DFT results

A titanium atom occupying an aluminum lattice site paired with a beryllium atom occupying an aluminum lattice site in 2H-aluminum nitride (charge +1, spin 1/2, about Cs symmetry, nucleus: N with 4 Al at 1.89 to 1.90 Å, 2.89 Å from the atom with the most spin, mean of 2 alike) was studied in DFT-HSE06, where its a_iso(¹⁴N) equals 3.50 MHz, its ¹⁴N dipolar HFCC A_dip (A∥ = A_iso + 2A_dip) equals 2.48 MHz, its ¹⁴N nuclear quadrupole coupling constant equals 0.20 MHz, its nuclear quadrupole coupling asymmetry η equals 0.48, its atomic spin population (Voronoi partitioning) equals 0.043 electrons and its PAW-sphere s spin population of the atom equals 0.002 electrons.